Calculated properties

r2SCAN+rVV10 run on Mo9O26Cl2 (Cm) finished: enthalpy of formation = -2.00 eV per atom
r²SCAN run on HfO5Y2 (#2) finished: average volume per atom = 13.9 Å³/atom
r2SCAN+D4 run on AsBi2S2 (#12) finished: computed energy band gap = 0.49 eV
r²SCAN run on TiFe4ZnSi2 (P4/mmm) finished: enthalpy of formation = -0.21 eV per atom
r²SCAN run on F2S (#136) finished: enthalpy of formation = -0.59 eV per atom
r2SCAN+rVV10 run on N6SnW2Zr (#123) finished: average volume per atom = 14.1 Å³/atom
r²SCAN run on Os4Ir2B5 (P63/mmc) finished: net magnetization = 0.00 μB/atom
r2SCAN+rVV10 run on Se6SnZr2 (#162) finished: average volume per atom = 26.2 Å³/atom
r2SCAN+rVV10 run on ClI2Sb (#62) finished: mass per unit volume = 4.46 g/cm^3, energy above the convex hull of competing phases = 42 meV/atom, cohesive energy (E_coh) = 2.32 eV per atom
r²SCAN run on Al4SiW2(112) (#10) finished: specific surface energy = 1.90 J/m^2
r²SCAN run on LaO5RuSi (#166) finished: average volume per atom = 11.8 Å³/atom
r²SCAN run on 1T-S2Zr finished: net magnetization = 0.00 μB/atom
r2SCAN+U run on La2NiO5 (P21/c) finished: enthalpy of formation = -2.68 eV per atom
r2SCAN+U run on VSb2O6 (P-31m) finished: incompressibility = 140 GPa
GGA-PBEsol run on C4Co3FeLu4 (#47) finished: incompressibility = 155 GPa
r²SCAN run on Co2O3 (#12) finished: largest local moment = 2.54 Bohr magnetons, net magnetization = 0.00 T, ferromagnetic stabilization energy relative to the lowest competing magnetic order = -200 meV per magnetic atom
r²SCAN run on Hf3Zn2 (I4/mmm) finished: incompressibility = 120 GPa
r²SCAN run on SrGe2 (P-3m1), (10-11) surface finished: vacuum work function = 3.39 eV
r²SCAN run on InMgN3Si (#4) finished: net magnetization = 0.00 μB/atom
r2SCAN+rVV10 run on AlBi3Cu3In (#2) finished: mass per unit volume = 8.54 g/cm^3, energy above the convex hull of competing phases = 47 meV/atom, cohesive energy (E_coh) = 3.36 eV per atom, N(EF) = 0.26 per eV per atom
r²SCAN run on FNb (#12) finished: enthalpy of formation = -2.04 eV per atom
r2SCAN+D4 run on Te2V (#164) (remark: the magnetic order is undecided) finished: net magnetization = 0.44 μB/atom
r2SCAN+rVV10 run on Bi2IrSe5 (P-1) finished: average volume per atom = 26.9 Å³/atom
r²SCAN run on Ba3Ir2O9(10-17) (#166) finished: specific surface energy = 0.69 J/m^2